Computed values

Within r2SCAN, cubic diamond (carbon) (uniaxial [110] strain of -0.5%) is found to have a theoretical band gap of 4.29 eV. Measurements on unstrained C (diamond, Fd-3m) find a band gap of 5.5 eV (300 K).
Ta (Im-3m) (+1.2% uniaxial strain along [111]) was studied in AM05+SOC, where its N(E) within ~0.2 eV of EF equals 1.378 states/eV per atom, its average Fermi velocity equals 5.847 10⁵ m/s, its strain energy Es equals 1.358 meV atom⁻¹ and its uniaxial tensile stress (negative in compression) equals 2.249 GPa.
Within HSE06, CaHOBr (P6₃mc) (lattice fixed to that of SrHOBr) (remark: without LO-TO splitting) is found to have a top zone-centre optical mode of 3785 1/cm.
Zr₂HgI₂Br₂ (C2/m) was studied in LDA (remark: doubtful: it relaxed to a cell whose proportions differ from the given one's by over 8%), where its frequency of the lowest Γ-point optical mode (negative values denote imaginary frequencies) equals 10.21 1/cm.